Computed values

When a Te_S× center (site 1 of 2) in Hf3S5Te (space group P31m) (27-atom cell) is calculated with DD-RSH-CAM, the calculated largest spacing between adjacent energy levels near the Fermi level is 1.163 eV and the calculated HOMO-LUMO gap is 1.163 eV.